Simulation summary

monoclinic In4SnO8 (indium tin oxide) (C2/m, no. 12), uniaxial strain ε = -2.4% along [001] by LDA => calculated Eg^dir 1.061 eV
orthorhombic CdPbSe2 (cadmium lead selenide) (Pmc21, no. 26) by LDA => formation energy from the elements -0.40 eV/atom